We ran r²SCAN+rVV10 on a Ga₂Se₃ monolayer (α-In₂Se₃ prototype) (at -4% biaxial strain, uniform polarization reversal at fixed lattice, starting with the fourfold metal below and sixfold above, s is the path length over all atoms) (remark: not checked against measurements) and found that its electrostatic potential offset of the upper vacuum from the lower vacuum at path coordinate s = 0.3 Å is -1.35 V, its electrostatic potential offset of the upper vacuum from the lower vacuum at path coordinate s = 0.61 Å is -1.24 V, its electrostatic potential offset of the upper vacuum from the lower vacuum at path coordinate s = 0.92 Å is -1.06 V, its electrostatic potential offset of the upper vacuum from the lower vacuum at path coordinate s = 1.22 Å is -0.78 V, its electrostatic potential offset of the upper vacuum from the lower vacuum at path coordinate s = 1.52 Å is -0.48 V and its electrostatic potential offset of the upper vacuum from the lower vacuum at path coordinate s = 1.8 Å is -0.20 V.